Calculated properties

| Compound | Space group | Case | Theory | Remark | Result |
|---|---|---|---|---|---|
| fluorinated monoclinic HfO2(-111), with 18.3 F per nm² | - | recoil ejection of O from the surface, kick 50° from the outward normal at a random open azimuth to the O atom, which has 3 O-Hf bonds to the surface and lies 1.84 Å below the highest atom, 1.31 nm² cell at 0 K | r²SCAN+rVV10 on r²SCAN geometries | not checked against measurements | energy cost of removing a neutral oxygen atom with all atomic positions fixed 10.01 eV |
| a-SiO2 (normal density, bond-switching model) | - | one NO molecule, at one cell's lowest site, centred 3.14 Å from the nearest atom of the undisturbed glass, closest contact N to O 3.05 Å | r²SCAN on r²SCAN+rVV10 geometries | not checked against measurements; the glass is a bond-switching model; the search can miss sites where the gas takes an electron or reacts | binding energy of the dissolved species in the host (free gas as zero, negative if bound) -0.14 eV |
| reaction AlH3(N(CH3)3)* → AlH3* + N(CH3)3* on Al-terminated RuAl(100) precovered with 3.1 (Cp) per nm² | - | 1.61 nm² cell | optB88-vdW//rev-vdW-DF2 | the same calculation in rev-vdW-DF2 missed its lab check on clean surfaces' barriers; no saddle, and the path may rise further | ΔE_max of the proposed path vs. adsorbed reactant 0.83 eV; highest energy on the proposed pathway, relative to the vapor-phase reactant -0.46 eV |
| reaction 1/2 [RhCl(CO)2]2(g) + 1/12 B2H6(g) → Rh(s) + 1/6 BCl3(g) + 2 CO(g) + 1/2 HCl(g) | - | - | rev-vdW-DF2 | this method missed its lab check, putting depositions too far uphill | electronic energy of reaction 1.43 eV; Gibbs free energy change at 200 °C for gaseous reactants and products each at 1 bar -0.09 eV; Gibbs free energy change at 300 °C for gaseous reactants and products each at 1 bar -0.37 eV; Gibbs free energy change at 400 °C for gaseous reactants and products each at 1 bar -0.65 eV |
| clean (100)-oriented TiN surface | - | C atom (bonded to 3 H and C) of intact adsorbed HNEtMe, coverage 0.86 per nm² | r²SCAN on r²SCAN+rVV10 geometries | the hole is probably overscreened in this small cell | C Bader charge (core-hole state, incl. hole charge) -1.16 e; adsorbate's uptake of Bader electrons in response to core ionisation (overstates the charge transfer) 0.59 |
| the reaction Ru(acac)3(g) + BH3(g) → Ru(s) + BH2OC(CH3)(CHC(CH3)(O))(g) + 1/5 CHCCHCO(g) + 2.433 CH3CHCH2(g) + 19/10 CO2(g) | - | acac: acetylacetonate | optB88-vdW//rev-vdW-DF2 | this method missed its lab check, putting depositions too far uphill | electronic energy of reaction -0.88 eV; Gibbs free energy change at 200 °C for gaseous reactants and products each at 1 bar -3.81 eV; Gibbs free energy change at 300 °C for gaseous reactants and products each at 1 bar -4.39 eV; Gibbs free energy change at 400 °C for gaseous reactants and products each at 1 bar -4.96 eV |
| CH3-terminated Si(111) | - | one impact of a neutral 25 eV Ar atom, incident along the normal, aimed at a point 0.1 Å from the highest Si atom, on a line that passes 0.96 Å from H 2.3 Å above the top and 0.99 Å from H 2.3 Å above the top, slab at 0 K, depths below the host's highest atom, negative above it | r²SCAN molecular dynamics | one trajectory, not a mean | slab kinetic energy at 1.2 fs 0.00 eV; slab kinetic energy at 7.1 fs 0.00 eV; slab kinetic energy at 13.1 fs 0.18 eV; slab kinetic energy at 19.8 fs 3.49 eV; slab kinetic energy at 31.5 fs 11.38 eV; slab kinetic energy at 72.1 fs 13.71 eV |
| substitutional Ga on the Si site near the interface of Si3N4 on the polar faces of GaN | - | 2.6 Å into the amorphous Si3N4 from interface 1, the Ga face, (0001), of GaN against Si3N4, at a site bonded to 4 N | HISS | one site in one model; shallow levels aren't counted; the defect moves or rebonds away from this site | lowest-energy charge state with the Fermi level at the GaN valence band edge 0.00 e; stable charge q at the GaN conduction-band edge Fermi level position -1 e |
| bare GaAs(110) | - | band of the symmetric Si-C stretch of CH3 bonded to Si (one mode per cell) at the reacting site after the step SiMe3(NMe2) → SiMe3* + NMe2*, 1.4 nm² cell | rev-vdW-DF2 | not checked against measurements; the product may have lower forms | infrared intensity per cell for polarization perpendicular to the surface 4.0 km/mol |
| anatase TiO2 | I41/amd | Co on Ti's site, net spin 3 μB at charge +2 and 2 μB at charge +1, in a metastable form at charge +2 | r²SCAN + one-dimensional multiphonon theory with HSE06 coupling | the same atoms are lower as another defect; the host also self-traps holes; from an extrapolated curve; such values missed their lab check badly, and real capture can be far faster | hole capture cross-section σp at 300 K via direct multiphonon emission, defect charge q = +1 before capture 1.2e-17 cm² |
| α-Al2O3(1-102) (hydroxylated, terminal OH: 4.1 nm⁻², bridging OH: 4.1 nm⁻²) | - | band of the bend of OH bonded to Al (the lower in wavenumber of 2 such; one mode per cell) at the reacting site after the step O-H* + HfCl4 → O-HfCl3* + HCl, 1.2 nm² cell | rev-vdW-DF2 | such values missed their lab check in r2SCAN+rVV10; the product may have lower forms | harmonic frequency 740 cm⁻¹ |
| cubic AuAl2 | Fm-3m | bound S–vacancy pair, with the vacancy on the Al site,, S next to 4 Au and 6 Al | DFT-r2SCAN | rough, from a coarse k-mesh | Ω_rel 0.7 Å3 |
| amorphous In-Zn-O with In:Zn = 1:3 | - | O atom (neighbours Zn at 1.92 Å (which has 4 O), Zn at 1.98 Å (4 O), Zn at 2.04 Å (4 O), Zn at 2.14 Å (4 O); 2.38 Å from the defect) at an O vacancy holding two H (charge 0; as two H on metals; the missing O was bonded to 4 Zn; nearest metals Zn at 1.7 Å, Zn at 2.0 Å, Zn at 2.5 Å, Zn at 3.1 Å and Zn at 3.4 Å) | DFT-r2SCAN | not checked against measurements; a learned potential made the glass; includes a lasting rearrangement of the glass; with the core hole its sign may differ | ΔEB(O 1s, initial state) with respect to the pristine-film O average -0.22 eV; initial-state oxygen 1s core-electron binding energy minus that of the same atom without the defect -0.51 eV |
| otherwise clean GaSb(110) | - | reaction Cl* + H* → HCl(g) (recombinative desorption) at two bonded surface atoms (Ga-Cl and Sb-H), 1.58 nm² cell | r²SCAN+rVV10 | - | transition-state Bader charge of the reacting Sb atom -0.24 e; transition-state Bader charge of the reacting Ga atom 0.56 e; transition-state Bader charge of the reacting H atom 0.04 e; transition-state Bader charge of the reacting Cl atom -0.52 e |
| Si3H8* + Br* → SiH3SiH2SiH2* + HBr* reaction on the (131) facet of C54-phase TiSi2 (Si/Ti-terminated, a < b < c) | - | - | r²SCAN+rVV10//rev-vdW-DF2 | the same calculation in rev-vdW-DF2 missed its lab check; the saddle has no imaginary mode on a rigid slab; close to its periodic image, so may depend on the cell's size | activation energy relative to the separately adsorbed reactants 2.22 eV |
| reaction H2O2* → 2 OH* on Ir(111) precovered with 1.9 hfac per nm² | - | 1.61 nm² cell, hfac: hexafluoroacetylacetonate | r²SCAN+rVV10//rev-vdW-DF2 | the same calculation in rev-vdW-DF2 missed its lab check on clean surfaces' barriers; the layer rearranges into a higher form than its reference, and a lower one may exist; the saddle has no imaginary mode on a rigid slab; the saddle is mainly another motion than the bond's breaking; the top lies below the separated reactants or products | reverse reaction barrier with respect to separately adsorbed products 2.49 eV |
| monoclinic Ga2O3 | - | Be–vacancy complex (BeGa–VO), charge +1, on the O site with 3 Ga at 1.84 to 1.94 Å and the Ga site with 4 O at 1.84 to 1.87 Å, atom: Be with 3 O at 1.56 to 1.58 Å, part of the defect | r²SCAN ΔSCF | such values missed their lab check, which had only other elements | Be 1s binding energy minus that of beryllium substituting for gallium in charge state -1 0.81 eV |
| monolayer SnTe in the SnS structure | - | at -2% strain along the zigzag axis with the other axis held, in a form that is relaxed from a start with the two planes slid opposite ways, and the metals close together between the chalcogens, on the polar form's lattice | r²SCAN+rVV10 | not checked against measurements | energy difference ΔE relative to the polar phase 107.69 meV per 4-atom cell |
| bare Mo(110) | - | band of the rock of CH3 bonded to C (mixed with the skeletal bend at CH bonded to two C and N; skeletal bend at N bonded to two C and two Mo; the 6th highest in wavenumber of 8 such; one mode per cell) at the reacting site after the step SiH3(NiPr2) → SiH3* + NiPr2*, 1.1 nm² cell | r²SCAN+rVV10 | such values missed their lab check in r2SCAN+rVV10; the product may have lower forms | harmonic frequency 452 cm⁻¹; harmonic frequency ω of the deuterated analog (D for H) 382 cm⁻¹ |
| amorphous In-Ga-O with In:Ga = 1:1 | - | O atom (neighbours Ga at 1.88 Å (which has 4 O), Ga at 1.93 Å (4 O), Ga at 1.95 Å (4 O); 2.36 Å from the defect) at an O vacancy holding one H (charge +1; as H on metal; the missing O was bonded to 2 In and 2 Ga; nearest metals Ga at 2.1 Å, In at 2.2 Å, Ga at 2.4 Å, In at 2.9 Å and In at 3.4 Å) | DFT-r2SCAN | such values missed their lab check; a learned potential made the glass; the structure isn't a minimum in HSE06 | ¹⁷O quadrupolar coupling constant C_Q 6.69 MHz; asymmetry parameter η of the electric field gradient tensor 0.25 |
| an adlayer of Me-amd on Al/Cu-terminated θ-CuAl2(101) | - | 1.41 nm² cell, Me-amd: N,N'-dimethylacetamidinate | rev-vdW-DF2 | the surface itself rearranges | work function at an adsorbate density of 2.1 nm⁻² 2.49 eV; average QTAIM (Bader) charge per adsorbate at 2.1 nm⁻² -0.98 e; work function at an adsorbate density of 2.8 nm⁻² 2.14 eV |
| MgO(100), clean surface | - | band of the symmetric Si-C stretch of CH3 bonded to Si (mixed with the Si-C stretch of CH3 bonded to Mg and Si; one mode per cell) at the reacting site after the step SiMe3(NMe2) → SiMe3* + NMe2*, 1.4 nm² cell | rev-vdW-DF2 | the product may have lower forms | mean length of the bonds involved in the stretch 1.881 Å |